Calculated properties

- PdPt2Ag12Au21 (P-1, no. 2): r²SCAN magnetization M 0.00 μB per atom
- MoSeI (F-43m, no. 216): r2SCAN+rVV10 magnetization M 0.00 μB per atom
- Fe3CoAlSi3 (R3, no. 146): r²SCAN magnetization M 0.52 μB per atom
- Zr9C6As4 (P-3m1, no. 164): r²SCAN magnetization M 0.00 μB per atom
- Dy5Zr3Ir2Al2 (F-43m, no. 216): r²SCAN (remark: 4f moments left out) magnetization M 0.25 μB per atom
- Zr4SiCN4 (P63mc, no. 186): r²SCAN magnetization M 0.00 μB per atom
- KLiO (Cmce, no. 64): HSE magnetization M 0.00 μB per atom
- TaSbO4 (P21/c, no. 14): HSE magnetization M 0.00 μB per atom